Q: What does GGA-PBEsol give for the band of the Zn-C stretch of CH2 bonded to C and Zn (one mode per cell) at the reacting site after the step O-SiMe3* + ZnEt2 → O-ZnEt* + SiMe3Et (earlier: SiMe3(NMe2) binds at O-H and loses NMe2 as HNMe2) on low-cristobalite SiO2(101) (single-silanol coverage: 4.9 nm⁻²) (cell area 1.6 nm²) (remark: not checked against measurements; the product may have lower forms; less sure, as it couples to atoms that were held; rough, from few k-points)?
A: The infrared intensity per cell, sum of the two in-plane polarizations is 0.1 km/mol.

Q: What does GGA-PBEsol give for the band of the Mo-O stretch of O bonded to Mo (one mode per cell) at the reacting site after the step O-H* + MoO2Cl2 → O-MoO2Cl* + HCl on hydroxylated m-HfO2(001) (7.6 μ-OH per nm²) (cell area 1.1 nm²) (remark: not checked against measurements; the product may have lower forms; rough, from few k-points)?
A: The infrared intensity per cell, sum of the two in-plane polarizations is 56 km/mol.

Task: estimate the rev-vdW-DF2 result for the band of the rock of NH2 bonded to Si (2 modes per cell) at the reacting site before the step N-H* + SiMe3Cl → N-SiMe3* + HCl on (0001) face of beta-Si3N4 carrying 6.0 NH2 sites and 6.0 NH sites per nm² (cell area 1.5 nm²) (remark: not checked against measurements).
Answer: integrated IR absorption intensity per cell, polarised along the surface normal 2.8 km/mol

Task: estimate the GGA-PBEsol result for the band of the rock of SiH3 bonded to C (mixed with the motion of the slab's own bonds; skeletal bend at C bonded to four Si; the lower in wavenumber of 2 such; one mode per cell) at the reacting site after the step SiH4(g) → SiH3* + H* (at the two atoms of one dimer (bare Si and bare C)) on clean Si(001)-2×1 (2.4 nm² cell) (remark: not checked against measurements; another conformer than in r2SCAN+rVV10; the product may have lower forms).
Answer: integrated IR absorption intensity per cell, polarised along the surface normal 0.0 km/mol

Task: estimate the rev-vdW-DF2 result for the band of the Si-H stretch of SiH2 bonded to N and O (the lower in wavenumber of 2 such; one mode per cell) at the reacting site before the step O-H* + O-SiH2(NEt2)* → (O)2SiH2* + HNEt2 (earlier: SiH2(NEt2)2 binds at O-H and loses NEt2 as HNEt2) on amorphous InGaZnO4 with 6.9 OH per nm² (1.2 nm² cell) (remark: not checked against measurements; one small patch, and a learned potential made the glass).
Answer: integrated IR absorption intensity per cell, polarised along the surface normal 40 km/mol